{"compound": "amorphous InGaZnO4 surface bearing 6.9 OH groups per nm²", "system": "(dimethylamino)trimethylsilane adsorbed, surface cell area 1.16 nm²", "method": "r2SCAN+rVV10", "remark": "not checked against measurements; one patch of a glass that a learned potential made; the slab has a lower form", "molecular adsorption energy (negative if bound) [eV]": -1.02}
{"compound": "AlH2F adsorbed on Al/Ir-terminated IrAl(110)", "method": "detailed balance with unit sticking on optB88-vdW//rev-vdW-DF2", "remark": "the same calculation in rev-vdW-DF2 missed its lab check on binding energies; a bond is so stretched that an adsorbate may be little more than its pieces", "log10 of the desorption rate constant in s⁻¹ (200 °C)": -17.9, "log10 of the desorption rate constant in s⁻¹ (300 °C)": -12.0, "log10 of the desorption rate constant in s⁻¹ (400 °C)": -7.8}
{"compound": "gas-phase dissociation HfCpBr3 → HfCpBr2 + Br", "method": "r2SCAN-D4//ωB97X-D3(BJ)", "remark": "not checked against measurements", "bond dissociation energy at 0 K [eV]": 4.35}
{"compound": "gas-phase reaction SiCl3(CH2CH2CH3) + SiH3OH → SiCl2(OSiH3)(CH2CH2CH3) + HCl", "system": "second reactant: a molecular model of a lone silanol, in its smallest model; surface modeled: silica", "method": "ωB97X-D3(BJ)", "reaction entropy at 298 K and 1 bar [J/(mol K)]": -17.8, "zero-point contribution to the reaction enthalpy [kJ/mol]": -7.3}
{"compound": "zinc-blende Si0.5Ge0.5", "space_group": "F-43m, cubic", "system": "B-H pair (B_Ge–H_i), an ordered alloy, charge -1, spin 1/2, about C3v symmetry, nucleus: Si with 4 Ge at 2.39 to 2.41 Å, 3.71 Å from the atom with the most spin, mean of 3 alike", "method": "HSE06", "remark": "this charge is never the stable one; probably depends on the cell's size; the isotropic part lacks core polarization", "principal ²⁹Si hyperfine value (smallest in size) [MHz]": -31.7, "principal ²⁹Si hyperfine value (middle in size) [MHz]": -34.1, "principal ²⁹Si hyperfine value (largest in size) [MHz]": -36.6}
{"compound": "bare Pt(111)", "system": "one impact of a neutral 6.8 eV Xe atom, incident at 45° from the normal, on a line that passes 1.84 Å from Pt at the top and 1.91 Å from Pt at the top, slab at 0 K, depths below the host's highest atom, negative above it", "method": "r2SCAN molecular dynamics", "remark": "one trajectory, not a mean", "kinetic energy of the projectile (at 1.3 fs) [eV]": 6.86, "kinetic energy of the projectile (at 24 fs) [eV]": 6.90, "kinetic energy of the projectile (at 44.4 fs) [eV]": 6.90, "kinetic energy of the projectile (at 64.9 fs) [eV]": 6.78, "kinetic energy of the projectile (at 85.7 fs) [eV]": 6.29, "kinetic energy of the projectile (at 108.1 fs) [eV]": 4.72}
{"compound": "SiCl4 adsorbed on bare Cu(110)", "system": "coverage 0.93 per nm², intact", "method": "r2SCAN+rVV10", "remark": "at best metastable, as a reacted form is lower in r2SCAN+rVV10", "deformation energy of the surface [eV]": 0.02, "deformation energy of the adsorbate [eV]": 0.01, "interaction energy of the deformed adsorbate and surface [eV]": -0.67, "nonlocal dispersion term of the adsorption energy [eV]": -0.42, "zero-point energy change on adsorption [eV]": 0.01, "highest harmonic wavenumber of the adsorbate [cm-1]": 616}
{"compound": "reaction RhCp(CO)2(g) + 15/2 H2(g) → Rh(s) + 2 CO(g) + 5 CH4(g)", "method": "ωB97M(2) with measured sublimation enthalpies", "remark": "the same calculation in ωB97M-V missed its lab check", "reaction enthalpy at 298 K [eV]": -4.49}